Computed values

Calculations on rutile SnO2 with optB86b-vdW (remark: without LO-TO splitting) yield a maximum zone-center phonon frequency (no LO-TO splitting) of 727 cm-1. When SnO2 (P42/mnm) is measured, the highest zone-centre phonon is 776 cm⁻¹ (rutile, single crystal, B2g, Raman).